| Formula | Symmetry | Case | Functional | Result |
|---|---|---|---|---|
| VPd | Pmma | ε = +1.5% along [100], all other strain components zero | DFT (PBEsol) | lowest zone-center optical phonon frequency (negative if imaginary) 73.14 cm^-1 |
| CsRbSe | F-43m | - | DFT (PBEsol) | lowest zone-center optical phonon frequency (negative if imaginary) 66.94 cm^-1; mean electronic dielectric constant ε<sub>∞</sub> 3.544; static refractive index n(0) averaged over directions 1.883; birefringence (n<sub>e</sub> − n<sub>o</sub>) 0.000 |